DFT results

r2SCAN predicts that a H<sub>i</sub>-V<sub>Ge</sub> pair in rutile GeO<sub>2</sub> (charge -3, Cs symmetry, atom: the defect's H, with 1 O as neighbours) has a H···A distance (A = nearest acceptor faced by O–H, here O) of 2.07 Å, an oxygen–oxygen distance from the donor to the closest acceptor that its O–H bond points towards of 2.92 Å and a ∠O–H···O (nearest acceptor faced by O–H) of 142 degrees.